Simulation summary

In3AlSbAs3 in Amm2 by DFT (PBEsol) → B0 55 GPa
Sr2Sc3InO8 in Cm by DFT (PBEsol) → B0 149 GPa